First-principles data

Crystal, Symmetry, Case, Theory, Remark, Result
MgZnSe2, #115, "point defect Cl_i, alloy with an ordered atomic arrangement", r2SCAN+rVV10, -, QTAIM charge of the Cl atom with the defect in the -1 charge state -0.86 e
N diffusion away from the bulk at the Si-terminated ZrSi2(021) surface, -, "axes c < a < b, 1.6 N atoms/nm², from its most stable site 2.58 to 5.16 Å deep to that up to 2.58 Å deep", r2SCAN+rVV10 on rescaled rev-vdW-DF2 geometries, "not checked against measurements; not the effective barrier, as the route passes a lower minimum that would trap the atom", "saddle-point energy relative to the initial site, ZPE not included 0.51 eV"
magnesium oxide, -, "vanadium incorporated on the magnesium sublattice, most favourable atomic arrangement for each defect charge", HSE06, the supercell may bias an open shell's anisotropy; not checked against measurements, "diagonal component of the isotropic elastic dipole tensor, P_11 = P_22 = P_33 (charge state 0, positive for lattice expansion) 1.8 eV"
a 2-atom Mn cluster on monolayer 1T-HfS2, -, "lowest form found, unreacted with the surface", HSE06+D3(BJ)//r2SCAN+rVV10, the same calculation in r2SCAN+rVV10 missed its lab check; the program warned about an electronic state, E_b = [n E_adatom/slab − E_cluster/slab − (n − 1) E_slab]/n -0.17 eV; energy to remove one atom from the cluster as an isolated adatom -0.34 eV; cluster binding energy per atom with respect to atoms in vacuum (> 0 if bound) 1.78 eV
Ru(acac)3 adsorbed on Ru(10-15) precovered with 1.2 acac per nm², -, "1.69 nm² cell, acac: acetylacetonate", RPBE//rev-vdW-DF2, the same calculation in rev-vdW-DF2 missed its lab check on clean surfaces, E_ads (negative if bound) 1.19 eV; coverage-induced change in adsorption energy from the clean surface (positive if weaker) 2.64 eV
non-crystalline In-Zn oxide of metal composition In:Zn = 2:1, -, "O atom (bonded to 4 In at 2.20 to 2.33 Å), undefected host, quenched structure no. 6", HSE06 on r2SCAN geometries, such values missed their lab check; a learned potential made the glass, electric quadrupole coupling constant C_Q of the O-17 nucleus 1.82 MHz
non-crystalline In-Ga oxide of metal composition In:Ga = 2:1, -, "Ga atom (bonded to 4 O; 3.89 Å from the defect) at interstitial H (charge -1; as H on metal; nearest metals In at 1.8 Å, In at 2.0 Å, Ga at 2.4 Å, Ga at 3.3 Å and Ga at 3.6 Å)", r2SCAN, "not checked against measurements; a learned potential made the glass; usually not the lowest form at this charge; without the cell's charged background, about 0.2 eV higher per unit of positive charge; with the core hole its sign may differ", initial-state ΔBE(Ga 1s) vs. the Ga mean in the defect-free film 0.19 eV; initial-state Ga 1s core-level binding energy shift relative to the same atom in the defect-free structure -0.31 eV
(111) face of bare gold, -, "ordered monolayer of the carboxylic acid C12H25NO2 (R-COOH → RCOO* + ½ H2, R = 11-aminoundecyl), packing density 5.49 molecules/nm², 2 per supercell", optB88-vdW on rev-vdW-DF2 geometries, this kind of calculation missed its lab check; such changes were mostly too negative; noisy by about 0.05 eV; without the herringbone reconstruction, work function change upon coating -1.45 eV
"fluorinated bixbyite In2O3(111), with 3.4 F per nm²", -, "reaction In* + 3 F* + 2 NH3(g) → In vacancy + InF(NH2)2(g) + 2 HF(g) at a top In atom (originally bonded to 3 O and 3 F), 1.78 nm² cell", RPBE//r2SCAN+rVV10, r2SCAN+rVV10 missed its lab check on which materials etch, overall ΔE per removed atom 4.77 eV
HZO, #7, "Al_Zr-W_Hf associate, polar orthorhombic phase, Hf and Zr in alternate (001) planes, charge -3, spin 1, about C1 symmetry, nucleus: O with 1 Hf at 2.03 Å, 1 Zr at 2.08 Å and 1 W at 2.10 Å, 2.1 Å from the atom with the most spin", r2SCAN on HSE06 geometries, "the sign means little, as η is near 1", eQV_zz/h at the ¹⁷O nucleus -2.39 MHz
α-cristobalite SiO2(101) with a single-silanol density of 4.9 nm⁻², -, "band of the bend of OH bonded to Hf and Zr (mixed with the Zr-O stretch of OH bonded to Hf and Zr; the 3rd highest in wavenumber of 3 such; one mode per cell) at the reacting site after the step Zr-O-H* + HfCl4 → Zr-O-HfCl3* + HCl (earlier: ZrCl4 binds at O-H and loses Cl as HCl, then H2O replaces the grafted group's Cl with OH, releasing HCl (three times)), A_cell = 1.6 nm²", rev-vdW-DF2, not checked against measurements; the product may have lower forms, infrared intensity per cell for polarization perpendicular to the surface 81 km/mol
N_O in amorphous In-Ga-Zn-O (In:Ga:Zn = 1:2:1), -, "O site, d(Ga–O) = 1.82, 1.87 Å and d(In–O) = 2.08 Å in the defect-free cell", r2SCAN, "a learned potential made the glass; not checked against measurements, and a related check on crystals missed; one site in one model; includes a lasting rearrangement of the glass", (1+/1-) thermodynamic transition level above the valence band edge 0.82 eV